Computed values

Compound	System	Theory	Remark	Atom-averaged electrostatic potential of layer 5 minus that of layer 4 (counting from the bottom) [mV]	Sheet density of electrons donated by layer 4 to layer 5 above [×10¹² cm⁻²]
5-layer stack of WSe2 in AbA BcB CaC BcB AbA stacking	site order: bottom to top, uppercase = anion	r2SCAN+rVV10	not checked against measurements	40.0	-1.34
a 5-layer stack of BN in Ab Ba Ac Ca Ac stacking	sites lettered from the bottom, anions in capitals	r2SCAN+rVV10	not checked against measurements	-26.1	0.17
AbA/BaB/AcA/BaB/AbA-stacked 5-layer WS2	site order: bottom to top, uppercase = anion	r2SCAN+rVV10	not checked against measurements	-7.2	0.10